{"compound": "monoclinic Br2NbO", "space_group": "C2/m", "method": "PBEsol+DMFT", "maximum PM-phase persistent d-shell moment [μB]": 0.000, "largest instantaneous d-shell magnetic moment [μB]": 1.487}
{"compound": "cubic FeGeReRh", "space_group": "F-43m", "method": "PBEsol+DMFT", "maximum PM-phase persistent d-shell moment [μB]": 1.871, "largest instantaneous d-shell magnetic moment [μB]": 2.269}
{"compound": "Fe2Pt3Pd7", "space_group": "C2/m", "system": "+5.4% shear strain between [010] and [100]", "method": "PBEsol+DMFT", "maximum PM-phase persistent d-shell moment [μB]": 2.976, "largest instantaneous d-shell magnetic moment [μB]": 3.097}
{"compound": "rhombohedral Mn2MoN", "space_group": "R3m", "system": "+2% biaxial strain in the (11-20) plane", "method": "PBEsol+DMFT", "maximum PM-phase persistent d-shell moment [μB]": 1.421, "largest instantaneous d-shell magnetic moment [μB]": 2.457, "quasiparticle mass renormalization": 2.340}
{"compound": "orthorhombic Ge8HfTi2Zr", "space_group": "Pmm2", "method": "PBEsol+DMFT", "maximum PM-phase persistent d-shell moment [μB]": 0.087, "largest instantaneous d-shell magnetic moment [μB]": 1.630, "quasiparticle mass renormalization": 1.069}
{"compound": "orthorhombic Fe3Mn", "space_group": "Pmma", "system": "+1.5% uniaxial strain along [100]", "method": "PBEsol+DMFT", "maximum PM-phase persistent d-shell moment [μB]": 1.639, "largest instantaneous d-shell magnetic moment [μB]": 2.519}
{"compound": "CaCu5-type LaNi5", "space_group": "P6/mmm", "method": "PBEsol+DMFT", "maximum PM-phase persistent d-shell moment [μB]": 0.193, "largest instantaneous d-shell magnetic moment [μB]": 1.032, "quasiparticle mass renormalization": 1.836}
{"compound": "Mo", "method": "PBEsol+DMFT", "maximum PM-phase persistent d-shell moment [μB]": 0.043, "largest instantaneous d-shell magnetic moment [μB]": 1.750, "quasiparticle mass renormalization": 1.100}
{"compound": "triple perovskite Ba3Nb2NiO9", "method": "PBEsol+DMFT", "maximum PM-phase persistent d-shell moment [μB]": 1.868, "largest instantaneous d-shell magnetic moment [μB]": 1.910}
{"compound": "tetragonal NiTa3W2", "space_group": "P4/mmm", "method": "PBEsol+DMFT", "maximum PM-phase persistent d-shell moment [μB]": 0.092, "largest instantaneous d-shell magnetic moment [μB]": 1.080, "quasiparticle mass renormalization": 1.075}
{"compound": "Sc2Ti2BiSb", "space_group": "I4mm", "method": "PBEsol+DMFT", "maximum PM-phase persistent d-shell moment [μB]": 0.491, "largest instantaneous d-shell magnetic moment [μB]": 1.730, "quasiparticle mass renormalization": 1.336}
{"compound": "Ag2CrGaO4", "space_group": "C2/m", "method": "PBEsol+DMFT", "maximum PM-phase persistent d-shell moment [μB]": 2.904, "largest instantaneous d-shell magnetic moment [μB]": 3.050}
{"compound": "Ti2Co5NiAl4", "space_group": "I4/mmm", "system": "+0.5% uniaxial strain along [001]", "method": "PBEsol+DMFT", "maximum PM-phase persistent d-shell moment [μB]": 0.309, "largest instantaneous d-shell magnetic moment [μB]": 1.590, "quasiparticle mass renormalization": 1.482}
{"compound": "tetragonal Ba2FNiO3", "space_group": "P4/nmm", "method": "PBEsol+DMFT", "maximum PM-phase persistent d-shell moment [μB]": 0.941, "largest instantaneous d-shell magnetic moment [μB]": 1.471, "quasiparticle mass renormalization": 2.701}
{"compound": "orthorhombic Al5CdFe", "space_group": "Ama2", "method": "PBEsol+DMFT", "maximum PM-phase persistent d-shell moment [μB]": 0.105, "largest instantaneous d-shell magnetic moment [μB]": 1.652, "quasiparticle mass renormalization": 1.144}
{"compound": "2H-BaNiO3", "system": "+1% biaxial strain in the (0001) plane", "method": "PBEsol+DMFT", "maximum PM-phase persistent d-shell moment [μB]": 0.000, "largest instantaneous d-shell magnetic moment [μB]": 1.177}